Q: What does r2SCAN meta-GGA give for Au14SnAs (space group Amm2)?
A: The bare plasma frequency ωpl is 4.97 eV, the rms electron group velocity at EF is 7.65 ×10⁵ m/s, the bulk resistivity × electron mean free path is 16.4 ×10⁻¹⁶ Ω m², the minimum plasma frequency is 4.53 eV, the maximum Drude plasma frequency is 5.21 eV and the resistivity scaling figure of merit ρλ for the best axis is 14.9 ×10⁻¹⁶ Ω m².